Task: estimate the HISS result for interstitial H near the interface of amorphous Al2O3 on β-Ga2O3(-201) (4.3 Å into the β-Ga2O3 from interface 1, bonded to 1 O at charge +1, bonded to 2 Ga at charge -1) (remark: one site in one model; the same calculation in HSE06 missed its lab check).
Answer: ε(+1/-1) − E_VBM(β-Ga2O3) 5.10 eV

Task: estimate the HSE06 hybrid DFT result for an O vacancy near the interface of amorphous SiO2 on β-Ga2O3(-201) (6.1 Å into the β-Ga2O3 from interface 1, at a site bonded to 4 Ga) (remark: one site in one model; a metastable level; this method missed its lab check).
Answer: ε(+1/0) − E_VBM(β-Ga2O3) 2.80 eV, transition level below conduction band of β-Ga2O3 (+1/0) 1.39 eV, thermodynamic transition level ε(+1/0) relative to the valence band maximum of amorphous SiO2 3.62 eV and thermodynamic transition level (+1/0), energy below the conduction band minimum of amorphous SiO2 3.85 eV